- Cs2TiBrICl4 in I4mm: PET-MAD-S 1.6+D3(BJ) (machine-learned potential) elastic constant C44 10.82 GPa, highest zone-centre vibration of the computed cell 329.2 cm⁻¹, energy of mixing from Cs2TiBrI5 and Cs2TiBrCl5 in the I4mm structure 2.470 meV/atom
- TaCd3 in P4/mmm, tetragonal, substitutional Ti on the Ta site, doped at 1 in 8, biaxially strained by +0.5% in the (001) plane: WC (remark: doubtful: it includes the strain energy of another functional's geometry) substitution energy -1.06 eV
- stishovite (SiO2) in P42/mnm, neutral F interstitial, 24-atom cell: DFT-PBE largest shift of a host atom 0.730 Å
- SnP in P-3m1, (11-20) surface, 4.2 Å film: BLYP electron affinity 4.06 eV
- V3B4 in Immm, (100) surface, 4.4 Å film: DFT (LDA) (remark: doubtful: it includes the strain energy of another functional's geometry) surface energy 4.43 J/m²
- CuInO2 in P3m1, trigonal, (11-20)-oriented surface, film thickness 3.4 Å: r²SCAN+SOC calculated smallest direct gap 1.144 eV
- ordered Ge0.5Si0.5O2 in I-4, tetragonal, neutral missing Ge atom, pure-element reservoirs, 30-atom supercell: DFT-r2SCAN defect formation energy 9.78 eV
- TiNbSi4 in F222, orthorhombic: DFT-PBEsol energy of formation -0.67 eV per atom
- ZrAs2 in Pnma, orthorhombic, (001)-oriented surface, film thickness 13.5 Å: DFT-PBE (remark: doubtful) density of states within about 0.2 eV of the Fermi level 0.102 states/eV per atom
- WMo3S3Se5 in P3m1, As substituting for Se (site 3 of 5), 20% As: PBE+D3(BJ) (remark: doubtful) net spin moment of the cell 0.436 μB, largest spin moment on one atom 0.202 μB
- TiSi in Cmmm, orthorhombic, (100)-oriented surface, film thickness 7.3 Å: SevenNet-l3i5 (machine-learned potential) surface energy 1.40 J/m²
- ZnGeS3 in R3c, rhombohedral: DFT-PBE volume 18.8 Å³ per atom